Calculations on the $\mathrm{V_{O}}$ defect in andalusite-type Al$_{2}$GeO$_{5}$ (4g (0.07, 0.14, 0)) with r²SCAN with HSE06 band edges (remark: further charges may be stable; The perfect crystal gains by a distortion that a defect or a carrier set off in another calculation, so it is probably unstable at 0 K, and these numbers are for the undistorted form) yield an E$_{ZPL}$ (electron capture, initial charge +1) of 3.05 eV, a relaxation energy E$_{rel}$ (electron capture, initial charge +1) of 1.63 eV, an avg. phonon energy (e⁻ capture at q = +1) of 59 meV, a Huang–Rhys factor (lower bound) for electron capture in the +1 charge state of 27.7, a classical electron capture barrier for charge state +1 of 0.31 eV and an emission maximum assuming radiative electron capture by a center of charge +1 of 1.42 eV.
Calculations on Sm at the Cu position in 2H-CuAlO2 with r²SCAN with HSE06 band edges yield a 0–0 transition energy for hole capture starting from charge state +1 of 2.33 eV, a Franck–Condon shift for hole capture at charge +1 of 0.38 eV, a ⟨ħω⟩ (h⁺ capture, initial q = +1) of 82 meV, a lower-bound Huang-Rhys factor for capture of a hole by the defect with charge +1 of 4.6, a classical barrier ΔE$_{b}$ for non-radiative hole capture in the +1 charge state of 2.51 eV and an emission peak energy for radiative hole capture in charge state +1 of 1.95 eV.
Calculations on the $\mathrm{As_{Si}}$ defect in sinoite (disilicon dinitride oxide) with r²SCAN with HSE06 band edges (remark: further charges may be stable) yield a 0–0 transition energy for hole capture starting from charge state -1 of 3.53 eV, a Franck–Condon shift for hole capture at charge -1 of 1.28 eV, a ⟨ħω⟩ (h⁺ capture, initial q = -1) of 72 meV, a lower-bound Huang-Rhys factor for capture of a hole by the defect with charge -1 of 17.8, a classical barrier ΔE$_{b}$ for non-radiative hole capture in the -1 charge state of 0.99 eV and an emission peak energy for radiative hole capture in charge state -1 of 2.25 eV.
Calculations on the $\mathrm{V_{N}}$ defect in Ca$_{4}$TiN$_{4}$ [P-1] (2i Wyckoff site with reduced coordinates (0.03, 0.29, 0.89)) with r²SCAN with HSE06 band edges (remark: further charges may be stable) yield an E$_{ZPL}$ (electron capture, initial charge +3) of 1.57 eV, a relaxation energy E$_{rel}$ (electron capture, initial charge +3) of 0.42 eV, an avg. phonon energy (e⁻ capture at q = +3) of 46 meV, a Huang–Rhys factor (lower bound) for electron capture in the +3 charge state of 9.0, a classical electron capture barrier for charge state +3 of 0.81 eV and an emission maximum assuming radiative electron capture by a center of charge +3 of 1.16 eV.